Formula & Method & Remark & log10 of the forward rate coefficient in s⁻¹ at 200 °C & log10 of the forward rate coefficient in s⁻¹ at 300 °C & log10 of the forward rate coefficient in s⁻¹ at 400 °C & log10 of the reverse rate constant in s⁻¹ at 300 °C, per site at unit coverages & log₁₀ of the surface reaction probability per collision from the gas phase at 300 °C \\
\hline
CH3NH2(ads) → CH2NH2(ads) + H(ads) on NiSi(111) with mixed Ni/Si termination & harmonic transition-state theory on r²SCAN+rVV10//rev-vdW-DF2 & the same calculation in rev-vdW-DF2 missed its lab check on barriers; a much lower path may exist & -5.2 & -1.9 & 0.5 & -4.4 & -4.4 \\